Calculated properties

Crystal	System	Theory	Remark	Stable defect charge at EF − EV = 0, with EV that of GaAs [e]	Most stable defect charge when the Fermi energy is at the bottom of the GaAs conduction band [e]
•As≡Ga3 dangling bond with an added F, near the interface of HfO2 on GaAs(110)	interface 2: lower (110) face of GaAs abutting HfO2, 1.1 Å into GaAs	r²SCAN	one site in one model; shallow levels aren't counted; a lower structure may be missing; the passivant doesn't stay bonded at the defect; the defect moves or rebonds away from this site; its depth differs with its charge	-1	-2
O interstitial near the interface between Al2O3 and Ga-terminated GaAs(001)	0.7 Å into the GaAs from interface 2, the lower cation-terminated (001) face of GaAs against Al2O3, bonded to 4 Al at charge 0, bonded to 2 Al at charge -2	r²SCAN	one site in one model; shallow levels aren't counted; the defect moves or rebonds away from this site; its depth differs with its charge	0.00	-2